First-principles data

Q: What does PBEsol on HSE06 geometries give for the C-S pair (CO–SO) in m-HfO2 (charge -1, spin 1/2, on the O site with 4 Hf at a mean 2.20 Å and the O site with 3 Hf at a mean 2.08 Å, about C1 symmetry, nucleus: O with 3 Hf at 2.02 to 2.18 Å, 4.25 Å from the atom with the most spin) (remark: this charge is never the stable one)?
A: The Fermi contact hyperfine coupling a_iso of ¹⁷O is -4.84 MHz, the anisotropic ¹⁷O hyperfine coupling constant b (A∥ = a + 2b) is -2.13 MHz, the ¹⁷O CQ is 0.45 MHz and the spin-up minus spin-down electron count in the atom's Voronoi cell is 0.013 electrons.

Q: What does hybrid DFT (HSE06) give for the Hf-O pair (Hf_Al–O_i) in alpha-Al2O3 (charge +2, spin 1/2, about C1 symmetry, nucleus: O with 1 O at 1.35 Å, 1 Al at 1.78 Å and 1 Hf at 2.45 Å, part of the defect and with the most spin)?
A: The Fermi contact hyperfine coupling a_iso of ¹⁷O is -45.4 MHz, the anisotropic ¹⁷O hyperfine coupling constant b (A∥ = a + 2b) is -94.3 MHz, the spin-up minus spin-down electron count in the atom's Voronoi cell is 0.503 electrons, the s-projected spin magnetization within the atom's PAW sphere is 0.009 electrons and the spin-up minus spin-down p occupation in the atom's PAW sphere is 0.457 electrons.

Task: estimate the hybrid DFT (HSE06) result for the Y-vacancy pair (YZr–VO) in hafnium zirconium oxide HfZrO4 (space group #7) (polar orthorhombic phase, Hf and Zr in alternate (001) planes, charge 0, spin 1/2, on the O site with 1 Hf and 2 Zr at a mean 2.11 Å, about C1 symmetry, nucleus: O with 2 Zr at 2.06 to 2.28 Å and 2 Hf at 2.13 to 2.25 Å, 5.48 Å from the atom with the most spin).
Answer: Fermi contact hyperfine coupling a_iso of ¹⁷O -9.77 MHz, anisotropic ¹⁷O hyperfine coupling constant b (A∥ = a + 2b) -1.64 MHz, ¹⁷O CQ -1.12 MHz, asymmetry parameter η 0.25, spin-up minus spin-down electron count in the atom's Voronoi cell 0.010 electrons and s-projected spin magnetization within the atom's PAW sphere 0.001 electrons

Q: What does DD-PBE0 on HSE06 geometries give for Sc on Zr's site next to Sc on Zr's site in monoclinic ZrO2 (space group P21/c) (charge -1, spin 1/2, about C1 symmetry, nucleus: O with 2 Zr at 2.02 to 2.05 Å and 1 Sc at 2.15 Å, 2.76 Å from the atom with the most spin) (remark: this charge is never the stable one)?
A: The Fermi contact hyperfine coupling a_iso of ¹⁷O is -2.82 MHz, the anisotropic ¹⁷O hyperfine coupling constant b (A∥ = a + 2b) is -4.15 MHz, the ¹⁷O CQ is 0.72 MHz and the spin-up minus spin-down electron count in the atom's Voronoi cell is 0.022 electrons.